## ScRu2Ga2(100) surface [P4/mbm, tetragonal], 10.6 Å thick film
r2SCAN+SOC results
work function: 4.51 eV

## Ti3AlO(110) surface [Cmcm, orthorhombic], 8.7 Å thick film
WC results
work function: 2.98 eV

## CuZnTe2(11-20) surface [P3m1, trigonal], 4.1 Å thick film
PBEsol+D3(BJ) results
work function: 5.31 eV

## Na2Cu2ZrS4(001) surface [C2/m, monoclinic], 19.5 Å thick film
PBEsol results
work function: 2.62 eV

## TaMo, (001)-cut slab, slab thickness ca. 11 Å, Miller indices {110} in the underlying cubic lattice, Nb substitution at the outermost Ta positions
HLE17 results
work function: 4.82 eV

## LaYRuCu(110) surface [F-43m, cubic], 7.3 Å thick film
WC results
work function: 2.64 eV

## Ta6Co7 μ phase(10-11) surface, 4.1 Å thick film
HSE06 results
work function: 3.83 eV

## Ca4Ag2ZnGa(11-20) surface [R-3m, rhombohedral], 10.3 Å thick film
PBEsol results
work function: 3.04 eV